Simulation summary

According to HSE06, a $\mathrm{Y_{Al}}$-$\mathrm{O_{i}}$ pair in sapphire (aluminium oxide) (charge +2, spin 1, about C1 symmetry, nucleus: Y with 8 O at 2.07 to 2.96 Å, part of the defect, 4.21 Å from the atom with the most spin) has a spin density integrated over the atom's Voronoi cell of 0.004 electrons, a s-orbital spin population in the atom's PAW sphere of 0.001 electrons, a p-orbital spin population in the atom's PAW sphere of 0.007 electrons, a N$_{d}$↑ − N$_{d}$↓ in the atom's PAW sphere of 0.004 electrons and an atomic f spin population ρ$_{f}$ (PAW sphere) of 0.002 electrons.
At the r2SCAN+rVV10//rev-vdW-DF2 level, the reaction AlH(CH$_{3}$)$_{2}$* → AlH(CH$_{3}$)* + CH$_{3}$* on Al/Ir-terminated IrAl(110) precovered with 2.9 CH$_{2}$CHCH$_{2}$ per nm² (A = 1.02 nm²) (remark: this method puts whole depositions too far uphill; a bond is so stretched that an adsorbate may be little more than its pieces) shows a surface reaction energy ΔE, each adsorbate in its own cell of -0.22 eV.
According to PBEsol, the band of the twist of NH2 bonded to Hf and Si (mixed with the wag of NH2 bonded to Hf and Si; the higher in wavenumber of 2 such; one mode per cell) at the reacting site before the step N-H* + N-Hf(NH2)3* → (N)2Hf(NH2)2* + NH3 (earlier: HfCl4 binds at N-H and loses Cl as HCl, then NH3 replaces the grafted group's Cl with NH2, releasing HCl (three times)) on β-Si3N4(0001) with 6.0 NH2 and 6.0 NH per nm² (1.5 nm² cell) (remark: not checked against measurements; rough, from few k-points) has a sum of the two in-plane components of the infrared intensity per cell of 57 km/mol.
According to PBEsol ΔSCF on r2SCAN+rVV10 geometries, a Cl atom (bonded to Cu of the surface) of reacted SiHCl3 (split into Cl2HSi (on Cu and O) and Cl (on Cu)) on clean Cu$_{2}$O(111) slab (adsorption density 0.81 nm⁻²) (remark: its lab check passed, but had no case like this; another termination may be more stable; the surface is metastable, as it has a lower form; includes a rearrangement of the slab; other products may be lower) has a binding energy E$_{b}$ of the chlorine 2p3/2 level with respect to the vacuum level of the surface without adsorbates (calibrated to one measured line) of 203.22 eV.
At the RPBE on r2SCAN geometries level, Be diffusion via vacancies in TaC (tantalum monocarbide) [Fm-3m] (C-substitutional, in a pair with V_C, rich limits at Δμ$_{i}$ = 0 or zero vacancy formation energy, whichever is reached first, without other compounds) (remark: the same calculation in r2SCAN missed its lab check; diffusion in real samples may be far faster) shows an activation energy of diffusion with equilibrium vacancies, Ta-rich of 2.59 eV and an activation energy of diffusion with equilibrium vacancies, C-rich of 3.00 eV.
At the rev-vdW-DF2 level, the band of the O-H stretch of hydrogen-bonded OH bonded to two Hf (the higher in wavenumber of 2 such; one mode per cell) at the reacting site after the step O-H* + O-Hf(OH)3* → (O)2Hf(OH)2* + H2O (earlier: HfCl4 binds at O-H and loses Cl as HCl, then H2O replaces the grafted group's Cl with OH, releasing HCl (three times)) on OH-covered monoclinic HfO$_{2}$(-111) (2.3 terminal OH nm⁻², 2.3 bridging OH nm⁻²) (simulation cell of 1.3 nm²) (remark: the product may have lower forms) shows a ⟨d⟩ of the stretching bonds of 0.981 Å.
According to r2SCAN, a $\mathrm{O_{C}}$-$\mathrm{Sc_{Si}}$ pair in 4H-carborundum (4H polytype, -1 charge state, C site with 4 Si neighbors at 1.88–1.90 Å and Si site with 4 C neighbors at 1.88–1.89 Å) has a ⟨q$_{Bader}$⟩ over 2 Si atoms at 2.2 Å from the defect centre of 2.84 e, a Bader partial charge q on one carbon atom lying 2.5 Å from the defect center of -2.64 e, a Bader partial charge q on one silicon atom lying 2.5 Å from the defect center of 1.66 e, a ⟨q$_{Bader}$⟩ over 2 C atoms at 2.9 Å from the defect centre of -2.63 e, a ⟨q$_{Bader}$⟩ over 2 C atoms at 3.0 Å from the defect centre of -2.75 e and a Bader partial charge q on one carbon atom lying 3.4 Å from the defect center of -2.77 e.
At the PBEsol on HSE06 geometries level, a $\mathrm{Au_{Si}}$-$\mathrm{Cr_{i}}$ pair in Si (elemental silicon) (charge +1, spin 1, about C3v symmetry, nucleus: Si with 3 Si at 2.35 to 2.40 Å, 1 Au at 2.49 Å and 1 Cr at 2.72 Å, 2.72 Å from the atom with the most spin, mean of 3 alike) (remark: may be spin-contaminated; the isotropic part lacks core polarization) shows a ²⁹Si isotropic hf coupling (A$_{xx}$ + A$_{yy}$ + A$_{zz}$)/3 of 29.7 MHz and a ²⁹Si anisotropic hyperfine parameter b (with A∥ = a + 2b) of 5.84 MHz.
At the HSE06 on r2SCAN geometries level, an O atom (bonded to 1 In, 1 Ga and 1 Zn; 2.94 Å from the defect) at interstitial H (charge -1; as a hydroxyl; nearest metals Zn at 2.3 Å, Zn at 2.5 Å, Ga at 2.6 Å, Ga at 2.6 Å and Zn at 2.7 Å) in amorphous In-Ga-Zn oxide (In:Ga:Zn = 1:3:6) (remark: such values missed their lab check; a learned potential made the glass; it may ionize in a larger cell; metals trap two of the electrons, and in HSE06 such forms are almost never as stable as charge +1) shows a ¹⁷O quadrupole coupling constant (C_Q) of 5.68 MHz.
At the r2SCAN level, O_i near the SiO$_{2}$/Si$_{0.75}$Ge$_{0.25}$(110) interface, Si$_{0.75}$Ge$_{0.25}$ strained to Si (0.3 Å into the Si0.75Ge0.25 from interface 1, bonded to 2 Si at charge 0, bonded to 2 Si at charge -2, Fermi level at the VBM of Si0.75Ge0.25, against O2 molecules) (remark: one site in one model; not checked against measurements) shows a formation energy for a defect charge of 0 of -4.01 eV and a formation energy for a defect charge of -2 of 0.28 eV.
According to a mean-field microkinetic model on RPBE//rev-vdW-DF2 (worse than guessing on published processes), the thermal ALD cycle HfF4 → purge → (CH3)2NNH2 → purge for HfN on the Hf/N-terminated (100) surface of HfN (doses: 10 Pa for 2 s then 100 Pa for 10 s, with 5 s purges) (remark: this model missed its lab check; the model lacks some of a nitride's states, so a lack of growth may be false; no growth of HfN; that may be false, as this functional puts deposition too far uphill) has a net GPC (Hf, 100 °C) of 0.00 atoms/nm², a net GPC (N, 100 °C) of 0.00 atoms/nm², a net GPC (Hf, 200 °C) of 0.00 atoms/nm², a net GPC (N, 200 °C) of 0.00 atoms/nm², a net GPC (Hf, 300 °C) of 0.00 atoms/nm² and a net GPC (N, 300 °C) of 0.00 atoms/nm².
According to LC-ωPBE-D3(BJ)/SMD//B3LYP-D4, the aqueous cleavage of the Si-O bond of Si(OH)3-OSi(OSiH3)3 (a cluster model of SiO2) by water (3 further explicit waters, in pure water, associative path) (remark: this method missed its lab check) has a reactant-complex free energy at 25 °C, referenced to the free reactants of 14.6 kJ/mol, a ΔG for forming the first intermediate, an adduct, from the separate reactants at 25 °C of 51.9 kJ/mol, a G$_{rel}$ of intermediate 2 (adduct, 25 °C, reference: reactants at infinite separation) of 76.1 kJ/mol, a G(TS3, H transfer) − G(isolated reactants) at 25 °C of 77.0 kJ/mol, an Int3 adduct free energy vs. free reactants (25 °C) of 75.6 kJ/mol and a Gibbs free energy change from the separated reactants to the product complex at 25 °C of 33.2 kJ/mol.
According to r2SCAN, Cr hopping between interstitial positions in anatase (titania) (path: the lowest for long-range travel, charge +3) (remark: a rival form or path lies close; not checked against measurements) has an activation volume for migration (positive when the barrier increases with pressure) of -0.7 Å³.
At the rev-vdW-DF2 level, Ni(tmeda)Cl2 adsorbed on Al/Ni-terminated NiAl(110) precovered with 7.3 CH3 per nm² (1.64 nm² cell, tmeda: tetramethylethylenediamine) shows a Bader charge on the adsorbate (net) of -0.67 e, a ΔΦ (after minus before adsorption) of -1.35 eV and a top harmonic vibrational frequency of the adsorbed species of 3059 cm-1.
At the ωB97M-V/SMD//B3LYP-D4 level, the reaction intermediate of Si–C bond cleavage by HF$_{2}$⁻ ions in water for Si(CH$_{3}$)(OH)$_{2}$-CH$_{3}$, a molecular cluster representing low-k SiCOH (3 further explicit waters, etchant at 1 mol/L, associative path; at this point: adduct) shows a WBI of the Si–C bond to the leaving group of 0.79, an IAO partial charge of the central Si of 1.71 e, a leaving C atom charge (IAO) of -0.91 e and a new-bond Si–F Wiberg index of 0.46.
According to optB88-vdW//rev-vdW-DF2, the transfer of one H atom from adsorbed Cp to the Pt(111) surface to leave adsorbed cyclo[CCHCHCHCH] (remark: the same calculation in rev-vdW-DF2 missed its lab check) has an activation energy from the adsorbed reactant of 1.45 eV.